Calculated properties

CoS in #131 by r²SCAN -> computed band gap 0.0 eV
Sc2SeO5 in Aem2 by rVV10 -> computed band gap 3.2 eV
ZrMoN2 in #174 by r²SCAN -> computed band gap 0.0 eV
Rb2ZrClBr5 in #107 by HSE -> computed band gap 3.9 eV
GaBP2 in #115, same cell size and shape as GaBAs2 by evGW0@r2SCAN -> computed band gap 1.7 eV
NaCrHfTe4 in #8 by HISS -> computed band gap 0.6 eV
spinel CdAl2O4 in #227, at 4 GPa by GW (G0W0 from PBE) -> computed band gap 4.9 eV
HfSeTe in I212121 by HSE -> computed band gap 2.0 eV
PbTi3O7 in #11, -3% strain applied along the [100] axis by N12 -> computed band gap 1.9 eV
HgAl2Po4 in #82, (001) plane strained biaxially by +3%, remaining dimensions unchanged by HSE12s -> computed band gap 0.8 eV
Cd3Zn2STe4 in R3m by HISS -> computed band gap 1.3 eV
Ni6Pd2Sn3Sb in #25 by PBEsol+SOC -> computed band gap 0.0 eV
GaB3N3P in #38 by GFN1-xTB (tight binding) (remark: doubtful: it relaxed to a cell whose proportions differ from the given one's by over 8%) -> computed band gap 0.0 eV
MgIr2Ga2 in P4/mbm, at 3 GPa by HSE12s -> computed band gap 0.0 eV
K2SnCl4I2 in I4/mmm by PBEsol+D3(BJ) -> computed band gap 1.0 eV
LiH3NBr in #4 by HSE -> computed band gap 5.7 eV